{"formula": "Rb3MnH5", "sg": "I4/mcm, tetragonal", "xc": "HSE06", "remark": "not the ground state", "computed widest gap in the density of states around EF [eV]": 3.626, "computed E_LUMO − E_HOMO [eV]": 3.626, "maximum atom-resolved spin moment [μ_B]": 3.830}